Compound & Space group & Method & Mixing energy relative to Ba6ZrS8 and Ba6ZrSe8 in the Fm-3m structure [meV per atom] & Voigt-Reuss-Hill Poisson ratio ν_VRH & Isotropic aggregate V_P [km s⁻¹] & v_t (polycrystal) [km s⁻¹] & θ_D from elastic constants [K] \\
\hline
Ba6ZrSe2S6 & Fm-3m & GGA-PBEsol & 15.77 & 0.261 & 4.200 & 2.388 & 246.6 \\